Calculated properties

| Compound | Case | Method | Remark | Defect level (+1/-1) measured from the valence band edge of monoclinic HfO2 [eV] |
|---|---|---|---|---|
| interstitial H near the interface of monoclinic HfO2(001) on amorphous SiO2 | 6.3 Å into the amorphous SiO2 from interface 1, bonded to 1 O at charge +1, bonded to 1 Si at charge -1 | r²SCAN | one site in one model; its depth differs with its charge; the same calculation in HSE06 missed its lab check | 3.11 |